Simulation summary

| Crystal | Space group | Functional | Distance to the next valence band [eV] |
|---|---|---|---|
| triclinic C20H24As2Cl2O4S4 | P-1, triclinic | r²SCAN+rVV10 | 0.09 |
| monoclinic C2H7N5O4 | P21/c, monoclinic | r²SCAN+rVV10 | 0.00 |
| Pb2B2S5 | P41212 | r2SCAN | 0.00 |
| orthorhombic Ce2LiN3 | Immm, orthorhombic | r2SCAN | 0.64 |
| C16H15NO3S | P-1 | r²SCAN+rVV10 | 0.17 |
| MgTa2O6 | Pbcn | r2SCAN | 0.00 |
| hexagonal Mo3WSe2S6 | P-6m2, hexagonal | r²SCAN+rVV10 | 0.06 |
| triclinic C14H18N2O | P-1, triclinic | r²SCAN+rVV10 | 0.12 |
| Ag2PbZrF8 | Pmmm | r2SCAN | 0.19 |
| tetragonal Mg4TeSe2S | P-4m2, tetragonal | r²SCAN+rVV10 | 0.76 |
| triclinic C6H10NO5P | P-1, triclinic | r²SCAN+rVV10 | 0.03 |
| monoclinic zinc pyroarsenate | C2/m, monoclinic | r2SCAN | 0.51 |